When R3m-phase InGaZnO4 doped on the In site at Ge/(Ge + In) = 11.1 at.% (1.4×10²¹ Ge atoms/cm³) (layered Ga/Zn ordering, periodically repeated neutral impurities, r2SCAN lattice of the pure host crystal, spin-orbit coupling not included) is calculated with HSE06 on r2SCAN geometries (remark: not checked against measurements), the number of free electrons per dopant is 1 and the theoretical band gap of the undoped host is 2.995 eV.
We ran HSE06 on r2SCAN geometries on 4H-SiC (space group P6₃mc) with 1.56% of the C atoms replaced by Sb (7.6×10²⁰ cm⁻³) (periodically repeated neutral dopants, h site coordinated by 4 Si, r2SCAN lattice constants of the pristine host, site symmetry 3m, no SOC) (remark: not checked against measurements; another form is close in energy, and other methods may prefer it) and found that its number of free electrons per dopant is 1.
When ZnO:Zr (P6₃mc) with [Zr] = 8.8×10²⁰ cm⁻³ (2.08% of Zn sites) (periodically doped with neutral impurities, r2SCAN cell parameters from before doping, excluding SOC) is calculated with TASK on r2SCAN geometries (remark: not checked against measurements), the number of free electrons per dopant is 2.
When GaAs (F-43m) at a substitutional S doping level of 3.4×10²⁰ cm⁻³ (As-site dopant fraction x = 1.56%) (periodically doped with neutral impurities, r2SCAN cell parameters from before doping, excluding SOC) is calculated with TASK on r2SCAN geometries (remark: not checked against measurements), the number of free electrons per dopant is 1.
When SnO2 (P42/mnm) with Br on 2.08% of the O sites (1.1×10²¹ cm⁻³) (periodic array of neutral dopants, at the undoped r2SCAN lattice, site symmetry m, no spin-orbit coupling) is calculated with LAK on r2SCAN geometries (remark: not checked against measurements; another form is close in energy, and other methods may prefer it), the number of free electrons per dopant is 1.
We ran LAK on r2SCAN geometries on SiGe (F-43m) with P on 1.56% of the Ge sites (3.7×10²⁰ cm⁻³) (ordered alloy, periodic array of neutral dopants, at the undoped r2SCAN lattice, no spin-orbit coupling) (remark: not checked against measurements) and found that its number of free electrons per dopant is 1.
When Si3Ge (P-4m2) with Sb on 4.17% of the Si sites (1.5×10²¹ cm⁻³) (ordered alloy, periodic array of neutral dopants, site beside 2 Si and 2 Ge, at the undoped r2SCAN lattice, site symmetry mm2, no spin-orbit coupling) is calculated with HSE06 on r2SCAN geometries (remark: not checked against measurements; another form is close in energy, and other methods may prefer it), the number of free electrons per dopant is 1.
We ran LAK on r2SCAN geometries on InGaZnO4 (R3m) with Y on 25% of the Zn sites (3.1×10²¹ cm⁻³) (crystal with Ga and Zn in separate layers, periodic array of neutral dopants, at the undoped r2SCAN lattice, no spin-orbit coupling) (remark: not checked against measurements) and found that its number of free electrons per dopant is 1.
We ran HSE06 on r2SCAN geometries on R3m-phase InGaZnO4 doped on the Ga site at Zr/(Zr + Ga) = 11.1 at.% (1.4×10²¹ Zr atoms/cm³) (layered Ga/Zn ordering, periodically repeated neutral impurities, r2SCAN lattice of the pure host crystal, spin-orbit coupling not included) (remark: not checked against measurements) and found that its number of free electrons per dopant is 1 and its theoretical band gap of the undoped host is 2.995 eV.
When InAs (F-43m) at a substitutional Se doping level of 6.6×10²⁰ cm⁻³ (As-site dopant fraction x = 3.7%) (neutral dopants in a periodic supercell, lattice constants fixed at the undoped r2SCAN+rVV10 values, without SOC) is calculated with HSE06 on r2SCAN geometries (remark: not checked against measurements), the number of free electrons per dopant is 1 and the theoretical band gap of the undoped host is 0.394 eV.
We ran HSE06 on r2SCAN geometries on InP (F-43m) at a substitutional Si doping level of 6.1×10²⁰ cm⁻³ (In-site dopant fraction x = 3.12%) (neutral dopants in a periodic supercell, lattice constants fixed at the undoped r2SCAN+rVV10 values, without SOC) (remark: not checked against measurements) and found that its number of free electrons per dopant is 1 and its theoretical band gap of the undoped host is 1.393 eV.
We ran HSE06 on r2SCAN geometries on InGaZnO4 (R3m) with Zr on 11.1% of the In sites (1.4×10²¹ cm⁻³) (crystal with Ga and Zn in separate layers, periodic array of neutral dopants, at the undoped r2SCAN lattice, no spin-orbit coupling) (remark: not checked against measurements) and found that its number of free electrons per dopant is 1 and its theoretical band gap of the undoped host is 2.995 eV.
When heavily bismuth-doped 3C-SiC (F-43m, doping concentration 3.0×10²¹ cm⁻³, 6.25% Si-site substitution) (periodically doped with neutral impurities, r2SCAN cell parameters from before doping, excluding SOC) is calculated with TASK on r2SCAN geometries (remark: not checked against measurements), the number of free electrons per dopant is 1.
When R3m-phase InGaZnO4 doped on the Ga site at Zr/(Zr + Ga) = 25 at.% (3.1×10²¹ Zr atoms/cm³) (layered Ga/Zn ordering, periodically repeated neutral impurities, r2SCAN lattice of the pure host crystal, spin-orbit coupling not included) is calculated with HSE06 on r2SCAN geometries (remark: not checked against measurements), the number of free electrons per dopant is 1 and the theoretical band gap of the undoped host is 2.996 eV.
When R3m-phase InGaZnO4 doped on the Zn site at Ti/(Ti + Zn) = 11.1 at.% (1.4×10²¹ Ti atoms/cm³) (layered Ga/Zn ordering, periodically repeated neutral impurities, r2SCAN lattice of the pure host crystal, spin-orbit coupling not included) is calculated with TASK on r2SCAN geometries (remark: not checked against measurements; one dopant per cell can't show mixed charge states), the number of free electrons per dopant is 1.
When InAs (F-43m) at a substitutional S doping level of 5.6×10²⁰ cm⁻³ (As-site dopant fraction x = 3.12%) (neutral dopants in a periodic supercell, lattice constants fixed at the undoped r2SCAN+rVV10 values, without SOC) is calculated with TASK on r2SCAN geometries (remark: not checked against measurements), the number of free electrons per dopant is 1.
We ran LAK on r2SCAN geometries on InGaZnO4 (R3m) with Si on 25% of the Zn sites (3.1×10²¹ cm⁻³) (crystal with Ga and Zn in separate layers, periodic array of neutral dopants, at the undoped r2SCAN lattice, no spin-orbit coupling) (remark: not checked against measurements) and found that its number of free electrons per dopant is 2.
When GaN:O (P6₃mc) with [O] = 6.1×10²⁰ cm⁻³ (1.39% of N sites) (periodically doped with neutral impurities, r2SCAN cell parameters from before doping, excluding SOC) is calculated with LAK on r2SCAN geometries (remark: not checked against measurements), the number of free electrons per dopant is 1.
When Si3Ge (space group P-4m2) in which Bi replaces 2.08% of the Si atoms (7.5×10²⁰ cm⁻³) (ordered alloy, periodic array of neutral dopants, site beside 2 Si and 2 Ge, at the undoped r2SCAN lattice, site symmetry mm2, no spin-orbit coupling) is calculated with HSE06 on r2SCAN geometries (remark: not checked against measurements; another form is close in energy, and other methods may prefer it), the number of free electrons per dopant is 1.
We ran r2SCAN meta-GGA on crystalline SiGe (F-43m) containing 6.25 P_Ge impurities per hundred Ge sites (1.5×10²¹ cm⁻³) (chemically ordered alloy, periodic neutral impurities, r2SCAN lattice of the undoped host, spin-orbit coupling neglected) (remark: not checked against measurements) and found that its number of free electrons per dopant is 1.
We ran r2SCAN meta-GGA on heavily hydrogen-doped In2O3 (Ia-3) with 4.17% oxygen-site substitution (1.9×10²¹ cm⁻³) (periodically doped with neutral impurities, r2SCAN cell parameters from before doping, excluding SOC) (remark: not checked against measurements) and found that its number of free electrons per dopant is 1.
When Bi-doped Si (Fd-3m, 9.2×10²⁰ cm⁻³, 1.85 at.% substitutional Bi) (periodically doped with neutral impurities, r2SCAN cell parameters from before doping, excluding SOC) is calculated with LAK on r2SCAN geometries (remark: not checked against measurements), the number of free electrons per dopant is 1.
When SiGe (F-43m) at a substitutional P doping level of 2.2×10²⁰ cm⁻³ (Si-site dopant fraction x = 0.926%) (chemically ordered alloy, periodic neutral impurities, r2SCAN lattice of the undoped host, spin-orbit coupling neglected) is calculated with r2SCAN meta-GGA (remark: not checked against measurements), the number of free electrons per dopant is 1.
When Si3Ge (space group P-4m2) in which Bi replaces 0.694% of the Si atoms (2.5×10²⁰ cm⁻³) (ordered alloy, periodic array of neutral dopants, site beside 2 Si and 2 Ge, at the undoped r2SCAN lattice, site symmetry mm2, no spin-orbit coupling) is calculated with TASK on r2SCAN geometries (remark: not checked against measurements; another form is close in energy, and other methods may prefer it), the number of free electrons per dopant is 1.